Simulation summary

gas-phase reaction Cu(mmp)2 → Cu(mmp) + mmp, mmp: 1-methoxy-2-methyl-2-propoxo by PBE0-D3(BJ) -> shortest Cu–O bond distance to the departing ligand in the reactant 1.836 angstrom, upper end of the range of Cu–O distances to the leaving ligand in the optimized reactant structure 2.032 angstrom, total Wiberg-Mayer bond order to the dissociating ligand 0.61, sum of Bader atomic charges over the leaving ligand in the reactant -0.60 e, electronic dissociation energy to unrelaxed fragments 374 kJ mol⁻¹